WMo3S3Se5 (space group #156), chlorine incorporated on the sulfur sublattice (site 3 of 3), 1/9 substitution / LAK (remark: doubtful: it includes the strain energy of another functional's geometry) / substitution energy: 0.9 eV
In2GaAlAs2P2 (space group #1), zinc incorporated on the indium sublattice (site 1 of 4), 1/8 substitution / PET-MAD-S 1.6+D3(BJ) (machine-learned potential) / substitution energy: 0.2 eV
eta2-AlCu, silver incorporated on the copper sublattice (site 3 of 3), 1/15 substitution / DFT (PBE) (remark: doubtful: it includes the strain energy of another functional's geometry) / substitution energy: 0.6 eV
ordered Sb2Se0.5S2.5 (space group #11), arsenic incorporated on the selenium sublattice, 1/4 substitution / DFT (r2SCAN) (remark: doubtful: it includes the strain energy of another functional's geometry) / substitution energy: 1.6 eV
NiZnAl4 (space group I422), Fe substituting for Ni, 1 in 4 / DFT-LDA (remark: doubtful: it includes the strain energy of another functional's geometry) / substitution energy: 0.6 eV
ordered Ge0.25Si0.75 (space group #156), magnesium incorporated on the silicon sublattice (next to 1 Ge and 3 Si), 1/27 substitution / DFT (r2SCAN) (remark: doubtful) / substitution energy: 1.9 eV
R8 Ge (space group R-3), Al substituting for Ge (site 1 of 2), 1 in 32 / PET-OMat-S (machine-learned potential) / substitution energy: 0.1 eV
CrSiTe3 (space group #148), bismuth incorporated on the silicon sublattice, 1/6 substitution / DFT-LDA (remark: doubtful: it includes the strain energy of another functional's geometry) / substitution energy: 0.5 eV
ordered Si0.5Ge0.5 (space group #156), aluminum incorporated on the silicon sublattice, 1/18 substitution / PET-OMat-S (machine-learned potential) / substitution energy: 0.3 eV
zinc blende BP, silicon incorporated on the phosphorus sublattice, 1/27 substitution / MACE-MPA-0 (machine-learned potential) / substitution energy: 1.3 eV
GeSi5 (space group #2), arsenic incorporated on the germanium sublattice, 1/4 substitution / rSCAN (remark: doubtful: it includes the strain energy of another functional's geometry) / substitution energy: 0.4 eV
InGaAsSb (space group #160), tin incorporated on the antimony sublattice, 1/7 substitution / DFT (PBE) / substitution energy: 0.7 eV
GeSb2SeTe3 (space group #160), phosphorus incorporated on the selenium sublattice, biaxially strained by -1.5% in the ordered crystal's own (0001) plane, 1 out of 4 / rVV10 / substitution energy: 0.7 eV
ordered Mg0.5Zn0.5O (space group #156), aluminum incorporated on the zinc sublattice (site 2 of 2), 1/8 substitution / MACE-MPA-0+D3(BJ) (machine-learned potential) / substitution energy: -2.7 eV
WSi2 (space group Immm), Zn substituting for Si, under -0.5% of biaxial strain in the (100) plane, 1 in 18 / DFT (PBE) (remark: doubtful: it includes the strain energy of another functional's geometry) / substitution energy: 0.9 eV
chalcopyrite AgGaS2, sodium incorporated on the silver sublattice, 1/8 substitution / MACE-MPA-0 (machine-learned potential) / substitution energy: -1.7 eV